Formula & Space group & Case & Functional & Bond length N-O (at the defect) [Å] \\
\hline
monoclinic ZrO$_{2}$ & P2$_{1}$/c & nitrogen-yttrium pair (NO–YZr), defect charge +1, O site with CN = 3, C1 point symmetry & HSE06 at r²SCAN's lattice & 1.371 \\